Calculated properties

Compound	Symmetry	Case	experiment	Functional	Remark	Result
SrBi2O6	P-31m	neutral Bi vacancy, 27-atom cell	undoped SrBi2O6 (P-31m): optical gap = 1.93 eV (diffuse reflectance)	PBEsol	doubtful	calculated largest spacing between adjacent energy levels near the Fermi level 0.443 eV
PtZrHfSe<sub>6</sub>	Cm	-	-	r2SCAN+rVV10	-	E<sub>form</sub> -1.1 eV atom⁻¹
CsAlH2	Cmcm	-	-	LDA	-	harmonic mean of the directional hole effective masses 0.277 mₑ
Ga<sub>5</sub>AgMg<sub>4</sub>	P4/mmm	(101) facet, 8.9 Å film	-	r²SCAN	doubtful	specific surface energy 0.8 J m-2
Cu<sub>2</sub>Rh<sub>5</sub>	Immm	-	-	MS-B86bl	-	density of states N(E) averaged over approximately E<sub>F</sub> ± 0.4 eV 1.220 states/eV per atom
Pd<sub>7</sub>Rh	Fm-3m	neutral boron interstitial, 32-atom cell	-	MVS	-	density of states N(E) averaged over approximately E<sub>F</sub> ± 0.4 eV 1.563 states/eV per atom
β-indium(II) selenide	-	substitutional iridium impurity at the selenium site, 1 in 16	-	r2SCAN+D3(BJ)	-	length of lattice vector a 4.033 Å; c-axis length 16.18 Å; mean dopant-site bond length (CN = 3) 2.612 Å; relative change in mean atomic volume -4.416 %
Pb<sub>5</sub>SSe<sub>2</sub>Te<sub>2</sub>	Immm	(001) facet, 11.0 Å film	-	PBEsol	doubtful: the gap is so narrow that the bands may be crossed or inverted	calculated direct band gap 0.080 eV
Nb<sub>8</sub>CN<sub>3</sub>	P-3m1	neutral carbon on the nitrogen site (site 2 of 2), 48-atom cell, from the pure elements	-	LDA	doubtful: it includes the strain energy of another functional's geometry	formation energy 1.4 eV
half-Heusler RhTiSb	-	(110) facet, 8.6 Å film	-	r2SCAN+D3(BJ)-ATM	-	electron affinity (EA) 4.1 eV
ordered Al<sub>1.5</sub>Ga<sub>2.5</sub>C<sub>3</sub>	Pm	-	-	HSE06	-	median of the optical transition energies 6.231 eV
RhIrLa<sub>2</sub>B<sub>2</sub>N<sub>2</sub>	P-4m2	(001) facet, 15.0 Å film	-	HSE06	-	density of states N(E) averaged over approximately E<sub>F</sub> ± 0.2 eV 0.184 states/eV per atom